Computed values

compound & space group & system & method & remark & result \\
\hline
C₈H₇N₉O₈ & P1̄ & - & r2SCAN+rVV10 & - & effective mass of electrons at an angle of 6° to the crystallographic a axis 7.2 m0; effective electron mass at 20° to the b* axis 15 m0; electron mass 16° off the [011̄] direction 29 m0 \\
CaCu5-type NdIr₅ & - & 193Ir Mössbauer resonance & r²SCAN & - & ⟨δ⟩ relative to Ir metal 0.76 mm/s \\
CsNaTl₂I₄ & P2/m & - & r2SCAN+rVV10 & - & average net Bader charge per Cs atom 0.78 e; average net Bader charge per Na atom 0.89 e; average net Bader charge per Tl atom 0.60 e; average net Bader charge per I atom -0.72 e \\
TlBa₂NpO₆ & C2/m & - & r2SCAN with spin–orbit coupling & - & r2SCAN+SOC band gap 0.60 eV \\
Ca₂MgNiGa₆ & P3̄m1 & - & r²SCAN & metallic, and in good metals electrons carry most of the heat & B/G ratio 2.00; speed of longitudinal sound waves 4.63 km s⁻¹; transverse elastic wave velocity vt 2.54 km s⁻¹; average sound velocity 2.83 km s⁻¹; Debye characteristic temperature 312 K; κ_min 0.74 W m-1 K-1 \\
La6Ga2Si & Immm & - & r²SCAN & - & per-atom electron population of the occupied Ga(4p) states 2.1; band center ε_4p − EF of occupied Ga states -1.21 eV; per-atom electron population of the occupied Si(3p) states 2.9; band center ε_3p − EF of occupied Si states -1.83 eV \\
Cs₂AuI₄ & P4/mmm & - & r2SCAN+rVV10 & - & calculated energy band gap 0.3 eV \\
CsNaTiBr₆ & P312 & - & r2SCAN+rVV10 & - & per-atom electron population of the occupied Cs(5p) states 6.0; cesium 5p band centre (filled states only, valence band top at zero) -6.61 eV; per-atom electron population of the occupied Ti(3d) states 2.5; per-atom electron population of the occupied Br(4p) states 5.5; bromine 4p band centre (filled states only, valence band top at zero) -1.25 eV \\
YVF7 & P21/c & - & HSE & - & calculated minimum direct energy gap 3.35 eV \\
LiCaRuF₆ & P3̄1c & - & r²SCAN & - & DOS effective mass md* of the conduction band 24 m0; 300 K effective density of conduction-band states NC 2.9e+21 per cm³; energy separation to the next conduction band of the same spin 0.00 eV; opposite-spin CB edge relative to the overall CB minimum 1.57 eV; mh* 37 m0; valence-band density-of-states effective mass 17 m0 \\
Li2Pu2Br7 & P-1 & - & r2SCAN+rVV10 & - & Pu local moment 5.17 μ_B \\
TaIrAl & I4mm & - & r²SCAN & - & resistivity–mean free path product along the worst axis 12.2 ×10⁻¹⁶ Ω m² \\